BOF (boron fluoride oxide) (I4₁) by r2SCAN0 => enthalpy of formation -2.7 eV atom⁻¹ [experiment: B3O3F3 (phase not stated): formation enthalpy -2454 kJ/mol (298.15 K, solution calorimetry)]